Compound  Space group  System  Method  Remark  Calculated E_gap [eV]  experiment
ScBi2SbTe6  No. 160  +1.2% biaxial strain in the (0001) plane  PBE+D3(BJ)  -  0.38  -
Cd5S2Se3  No. 12  +2.25% shear strain between [100] and [010]  rSCAN  doubtful: the gap is so narrow that the bands may be crossed or inverted  0.05  -
Ge2Au2Te5  No. 164  P-3m1 order with 0% unlike pairs  r²SCAN  -  0.00  -
hcp Ru  -  +3% biaxial strain in the (10-10) plane, other dimensions held  GGA-PBE  -  0.00  unstrained Ru (hexagonal, P63/mmc): band gap = 0 eV (a metal, no gap)